Computed values

r2SCAN predicts that chlorine incorporated in place of oxygen in an amorphous oxide of In, Ga and Zn in the atomic ratio 3:2:1 (site average) (remark: a learned potential made the glass; not checked against measurements; some of the neutral vacancies are shallow in r2SCAN, and may ionise in a larger cell) has a Fermi level, counted upwards from the conduction band minimum, at which the ion takes two electrons and parts into a neutral O vacancy and a distant ion (charge +1) of 0.83 eV. PBEsol ΔSCF on HSE06 geometries predicts that an O atom (bonded to 1 H at 0.97 Å, 1 Si at 1.67 Å and 1 Ga at 2.05 Å; bonded to the added H; 1.0 Å into the amorphous SiO2 from the interface) at an N vacancy with added 2 H (charge +3; 0.3 Å into the amorphous SiO2 from the interface) in a stack of SiO₂-on-GaN heterostructure with (1-100) substrate orientation (remark: atoms' shifts narrowly missed their lab check; one small model of the interface; atoms move off their sites; the passivant doesn't stay bonded at the defect; a lower structure may be missing) has an O 1s core-level shift relative to the same atom in the defect-free structure of 4.25 eV, an O 1s chemical shift due to initial-state effects, relative to the same atom in the defect-free system of 3.76 eV and a ΔEB^final(O 1s), screening term only, vs. the same atom without the defect of 0.49 eV. rev-vdW-DF2//r2SCAN+rVV10 gives the reaction Zr(CH3COO)4* → Zr vacancy + Zr(CH3COO)4(g) at a top Zr atom (originally bonded to 6 F) on beta-ZrF₄ (100) (1.54 nm² surface cell) (remark: not checked against measurements; a state may be metastable) an energy change on desorption of the etch product of 3.30 eV. HISS predicts that a vacancy–magnesium defect pair (V_O–Mg_Hf) in m-hafnium oxide (O site surrounded by 3 Hf atoms averaging 2.08 Å away, m_tot(q = -1) = 1 μB, m_tot(q = -2) = 0 μB, q = -2 not in its ground-state configuration) (remark: this method missed its lab check) has a charge-state transition level (−2/−1) referenced to the VBM of 5.78 eV and a charge-state transition level (−2/−1) under the CBM of 0.80 eV. HSE06 ΔSCF on r2SCAN+rVV10 geometries gives a surface O atom (bonded to 2 H and 2 La; donating an H bond to Cl, donating an H bond to O; 0.2 Å above the adsorbate-free surface's top heavy atom) beside intact adsorbed MoO2Cl2 on hydroxylated hexagonal La2O3(0001), with 10.0 OH per nm² (coverage 0.83 per nm²) (remark: its lab check passed, but had no case like this; one of several forms of this termination; the surface is metastable, as it has a lower form; partly dissociated, with a bond stretched by over 18%; the substrate's O line converged slowly; a bond of the surface opens; a little less sure, as it converged slowly) a ΔBE(O 1s) vs. the substrate peak of 4.10 eV. PBE0-D3(BJ)//ωB97X-D3(BJ) predicts that the reactant complex of the gas-phase oxidative addition Ir(MeCp) + H2S → IrH(MeCp)(SH) (spin multiplicity 3) (remark: not checked against measurements; strong spin-orbit coupling is left out) has an enthalpy change from the free reactants at 298 K of -171.5 kJ/mol. r2SCAN+rVV10 predicts that initially bare wurtzite ZnO(10-10), after replacing 1.5 O per nm² by 2 Br each (1.34 nm² cell) (remark: a rebuilt layer, which a real surface needn't reach) has a number of cleaved back bonds in the supercell of 2. r2SCAN predicts that substitutional Hf on the Si site at the 90° Shockley partial dislocation in cubic Si (silicon) (#227) (Burgers vector 1/6⟨112⟩, line along ⟨110⟩, glide plane (111), core structure: glide set, with the double-period reconstruction, one defect per 15.4 Å of line) has a distance between Hf and its closest neighboring atom at the core, charge 0 of 2.51 Å, a Löwdin charge on Hf at the dislocation core in charge state 0 of 0.53 e, a separation between the most favourable binding site and the centre of the dislocation core in charge state 0 of 1.5 Å and a percentage excess in Voronoi volume, in the pristine core, at its preferred site in charge state 0 of 0.8 %. r2SCAN gives cleavage fracture on a (0001) plane decorated with Zn_Ru substitutional defects in hexagonal Ru (ruthenium) (#194) (1 Zn per 4 primitive in-plane unit cells (planar density 3.95 × 10¹⁴ cm⁻²), electrically neutral cell, fracture plane between layers initially 2.13 Å apart) (remark: r2SCAN probably overstates the clean faces' magnetism) a maximum local magnetic moment at a rigid opening of 0.45 Å of 0.51 μB, a maximum local magnetic moment at a rigid opening of 0.55 Å of 0.53 μB, a maximum local magnetic moment at a rigid opening of 0.65 Å of 0.53 μB, a maximum local magnetic moment at a rigid opening of 0.9 Å of 0.53 μB, a maximum local magnetic moment at a rigid opening of 1.4 Å of 0.54 μB and a maximum local magnetic moment at a rigid opening of 2.2 Å of 0.57 μB. PBEsol predicts that a tin–nitrogen defect pair (Sn_Ge–N_Ge) in diamond-cubic germanium (C3v-symmetric defect of charge 0, computed at the measured unit-cell dimensions) has a mean bond length d_N–Ge from the defect N to its 3 nearest Ge atoms (64-atom host supercell, 1×1×1 k-mesh) of 2.096 Å. ωB97X-D3(BJ) predicts that gaseous CoCp(CO)(py) (name: carbonyl(cyclopentadienyl)(pyridine)cobalt) (remark: a ground state's spin is unsure) has a Hirshfeld atomic charge of Co of 0.09 e, a net Hirshfeld charge on the C₅H₅ ligand of -0.23 e, a CO ligand charge (Hirshfeld) of -0.08 e, a Hirshfeld charge on the pyridine ligand of 0.21 e, a net Hirshfeld spin population at the Co site of 1.86 and a Hirshfeld spin density on the cyclopentadienyl ligand of 0.16. TASK gives interstitial H near the interface of nitrided SiO2 on the polar faces of 4H-SiC (0.3 Å into the amorphous SiO2 from interface 2, the C face, (000-1), of 4H-SiC against nitrided SiO2, bonded to 1 N at charge +1, bonded to 1 C at charge -1) (remark: one site in one model; includes a wider rearrangement of the stack; its rebonding leaves an atom further out short of a bond; the same calculation in HSE06 missed its lab check) an effective U for charge state 0 of 0.42 eV. r2SCAN gives interstitial F in amorphous In-Ga-Zn oxide (In:Ga:Zn = 1:1:2) (at a site where it rests at charge -1 as a fluoride ion, with F bonded to Zn at 2.01 Å, In at 2.15 Å, Fermi level at the conduction band minimum, against ½F2) (remark: a learned potential made the glass; not checked against measurements; one site in one model; includes a lasting rearrangement of the glass) a formation energy in charge state -1 of -3.55 eV. HSE06 on r2SCAN geometries predicts that an O atom (bonded to 3 Ga; 2.71 Å from the defect) at an O vacancy with one H 2.3 Å away (charge -1; as H on metal; the missing O was bonded to 2 Ga and 1 Zn; the metals nearest to the vacant site are Zn at 1.2 Å, Ga at 1.7 Å, Ga at 2.5 Å, Ga at 3.0 Å and Ga at 3.1 Å) in amorphous oxide of Ga and Zn in the atomic ratio 2:1 (remark: such values missed their lab check; a learned potential made the glass; metals trap two of the electrons) has a ¹⁷O QCC (C_Q) of 6.26 MHz. r2SCAN gives Brᵢ diffusion in zinc-blende aluminum arsenide (#216) (path: the lowest for long-range travel, charge +1) (remark: not checked against measurements) a migration energy Em at ΔV/V0 = -1.5% (hydrostatic) of 1.277 eV, a migration energy Em at ΔV/V0 = +1.5% (hydrostatic) of 1.211 eV, a minimum hopping barrier among orientations at ε_biaxial = -2% in the (001) plane of 1.135 eV, a minimum hopping barrier among orientations at ε_biaxial = +2% in the (001) plane of 1.132 eV, a lowest migration barrier over all orientations with uniaxial stress along [110] giving -1% strain of 1.278 eV and a lowest migration barrier over all orientations with uniaxial stress along [110] giving +1% strain of 1.267 eV. r2SCAN gives an O atom (bonded to 2 In and 2 Zn; 2.33 Å from the defect) at an O vacancy (charge +2; the missing O was bonded to 2 In and 2 Zn; nearest metals In at 2.0 Å, In at 2.2 Å, Zn at 2.6 Å, Zn at 2.9 Å and Zn at 3.1 Å) in amorphous multicomponent oxide with In, Ga and Zn cations in a mole ratio of 3:1:1 (remark: not checked against measurements; a learned potential made the glass; includes a lasting rearrangement of the glass; without the cell's charged background, about 0.2 eV higher per unit of positive charge; with the core hole its sign may differ) an O 1s binding energy shift without final-state effects, relative to the O average in the defect-free film of 0.43 eV and an initial-state contribution to the O 1s binding energy shift, referenced to the same atom with no defect present of 0.25 eV. RPBE predicts that V_O near the SiO₂/Si(001) interface, model 3 (0.9 Å into the Si from interface 1, total charge 0, reaction: among the atoms of Si-Si + NH3, a step that breaks N-H and forms Si-H) (remark: one path at one site in one model; a more direct path may be much lower; not checked against measurements) has an ETS − E(site⁰) − E(NH₃, gas) of 1.11 eV. HSE06 on r2SCAN geometries gives a Zn atom (bonded to 5 O; 3.46 Å from the defect) at an O vacancy holding one H (charge -1; as H on metal; the missing O was bonded to 2 Ga and 1 Zn; nearest metals Zn at 1.7 Å, Ga at 1.7 Å, Ga at 2.1 Å, Zn at 3.4 Å and Ga at 3.5 Å) in amorphous oxide of Ga and Zn in the atomic ratio 1:1 (remark: such values missed their lab check; a learned potential made the glass; metals trap two of the electrons) a ⁶⁷Zn NQCC (C_Q) of 19.0 MHz. r2SCAN on HSE06 geometries gives a silicon–silicon defect pair (Si_Zr–Si_Zr) in baddeleyite (zirconia) (charge +1, spin 1/2, about C1 symmetry, nucleus: O with 2 Si at 1.66 to 1.88 Å and 1 Zr at 2.37 Å, 4.26 Å from the atom with the most spin) (remark: in a test radical the isotropic part was over 25% off the all-electron value) an isotropic ¹⁷O HFCC of -3.92 MHz and an A_dip(¹⁷O) (A∥ = A_iso + 2A_dip) of -4.80 MHz. r2SCAN predicts that an O atom (bonded to 4 Zn at 1.89 to 2.02 Å) in amorphous oxide of In and Zn in the atomic ratio 1:3 (quenched structure 6, no defects) (remark: such values missed their lab check; a learned potential made the glass) has a ¹⁷O QCC (C_Q) of -2.61 MHz and an EFG asymmetry parameter η of 0.36. rev-vdW-DF2 gives an ordered monolayer of the carboxylic acid C12H25NO2 (R-COOH → RCOO* + ½ H2, R = 11-aminoundecyl) on bare (100)-oriented TiN surface (3.2 molecules/nm², 2 per cell) (remark: this kind of calculation missed its lab check; such tilts were far too large) an average angle between the molecular tails and the surface normal of 55.5 deg. spin-polarized r2SCAN+rVV10 on geometries relaxed without spin gives an MFM capacitor at V = 0 (film: Pca21 HfO₂ (001), both electrodes: VN (111) with V termination) (8 cation monolayers, rocksalt VN epitaxially strained to the ferroelectric, atomically sharp interfaces, monodomain, P referenced to the Fm-3m fluorite phase) (remark: the same calculation in r2SCAN+rVV10 missed its lab check; includes any change in the interface's bonding) a ΔΦB for electrons (P away from electrode − P toward electrode) of -0.52 eV. HSE06 on r2SCAN geometries predicts that an O atom (bonded to 1 In, 1 Ga and 1 Zn; 2.61 Å from the defect) at interstitial H (charge -1; as a hydroxyl; nearest metals Ga at 2.3 Å, Zn at 2.4 Å, Zn at 2.5 Å, Zn at 2.6 Å and In at 2.6 Å) in amorphous InGaZnO4 (cooled at 3 K/ps) (remark: such values missed their lab check; a learned potential made the glass; it may ionize in a larger cell; metals trap two of the electrons, and in HSE06 such forms are almost never as stable as charge +1) has a ¹⁷O QCC (C_Q) of 4.30 MHz. HSE06 gives a germanium–iron defect pair (Ge_Ga–Fe_Ga) in monoclinic gallium oxide (charge +1, spin 5/2, on the Ga site with 4 O at a mean 1.84 Å and the Ga site with 6 O at a mean 2.00 Å, about C1 symmetry, nucleus: Ga with 4 O at 1.83 to 1.86 Å, 3.28 Å from the atom with the most spin) an e²qQ/h for ⁶⁹Ga of 14.0 MHz, an EFG asymmetry parameter η of 0.50, a Voronoi spin population of the atom of 0.006 electrons, a l = 0 projected spin population in the atom's PAW sphere of 0.001 electrons, a local p-channel spin population (PAW-sphere projection) of 0.003 electrons and a d-orbital spin population in the atom's PAW sphere of 0.003 electrons. HSE06 on r2SCAN geometries gives a Zn atom (bonded to 4 O; 3.67 Å from the defect) at an O vacancy (charge +2; the missing O was bonded to 2 In and 1 Ga; nearest metals In at 2.3 Å, Ga at 2.7 Å, In at 2.8 Å, Ga at 3.1 Å and Ga at 3.3 Å) in amorphous multicomponent oxide with In, Ga and Zn cations in a mole ratio of 1:4:1 (remark: such values missed their lab check; a learned potential made the glass) a ⁶⁷Zn NQCC (C_Q) of 28.2 MHz. r2SCAN+rVV10 predicts that Pb-substituted rutile TiO₂ with interstitial hydrogen (16-f.u. supercell, 1 Pb_Ti, 2 H_i) (lowest-energy arrangement identified, zero stress, space group P1, ideal rutile cell setting with a ≤ b) (remark: not checked against measurements; the rutile cell can't hold a distortion that may lower it) has a cell length a of 4.583 Å, a lattice parameter b of 4.720 Å, a unit-cell edge length c of 3.010 Å, a V per formula unit of 32.55 Å3 and a largest absolute difference between a cell angle and 90° of 1.7 deg. PBEsol on HSE06 geometries predicts that a vacancy–hafnium defect pair (V_Al–Hf_Al) in 2H-aluminum nitride (charge 0, spin 1, about Cs symmetry, nucleus: Al with 4 N at 1.87 to 1.89 Å, 1.89 Å from the atom with the most spin, mean of 2 alike) (remark: the isotropic part lacks core polarization) has a ²⁷Al Fermi contact coupling A_iso of -10.8 MHz and an axial part b of the aluminum-27 hyperfine interaction (A∥ = A_iso + 2b) of 0.55 MHz. scalar-relativistic r2SCAN gives an isolated pair of neutral Os and Hg atoms (lowest electronic state found, spin-unrestricted) a N↑ − N↓ at 0.45 Å separation of 2, a N↑ − N↓ at 0.5 Å separation of 0.00, a N↑ − N↓ at 0.8 Å separation of 2, a N↑ − N↓ at 0.9 Å separation of 2, a N↑ − N↓ at 1 Å separation of 2 and a N↑ − N↓ at 1.1 Å separation of 2. r2SCAN with HSE06 band edges gives Re on Al's site in Al7BN8 (Cm) (an ordered alloy, on the 4b site with 4 N neighbours at a mean 1.90 Å) (remark: spin-orbit coupling matters here, and is left out; less sure for a partly filled d or f shell; a charge may not be stable; an unsure finite-size correction; the carriers may be the host's own; the host's gap may be too narrow) a charge-state transition level (−3/−2) referenced to the VBM of 5.00 eV and a charge-state transition level (−3/−2) under the CBM of 0.08 eV. r2SCAN gives nickel at the coincidence-lattice interface between the (111) face of Rh and the (001) face of TiN (lowest-energy site, one solute atom per 1.00 nm², 16:11 surface unit cell match, twist angle 4.3°, TiN strain 2.4% and -0.8%) (remark: an idealized interface, with no sites tried inside the TiN) a nearest Rh neighbour distance from the Ni solute of 2.60 Å, a q_Bader of the Ni solute of 0.26 e, a Hirshfeld magnetic moment of the Ni solute of 0.80 μB and a V_Voronoi of the Ni solute of 13.3 Å3. one-shot HSE06 on r2SCAN+rVV10 orbitals and geometries predicts that a Pca2_1 Hf₀.₅Zr₀.₅O₂ (101) slab in vacuum (8 cation layers) (polar direction c, Hf/Zr/Hf/Zr plane sequence, 1×2 slab cell, O²⁻ addition (positive face) and removal (negative face), 1 of each per 74 Å² cell) (remark: not checked against measurements) has a surface energy σ (mean of both faces) of 1.69 J/m^2, an energy above the bulk monoclinic (P21/c) polymorph of 549.9 meV per cation and an E_rel of the parent crystal (reference: bulk monoclinic P21/c) of 66.1 meV per cation. RPBE on rescaled r2SCAN geometries predicts that a self-supporting film (orientation (0001), thickness 1.3 nm) of hexagonal TaN (tantalum nitride) (#187) (9 atomic layers, Ta-terminated on both sides, ordered O adlayer of 6.7 atoms/nm² on the top surface) (remark: this method missed its lab check on elements' work functions) has an electron work function W, mean of the top and bottom sides of 5.02 eV.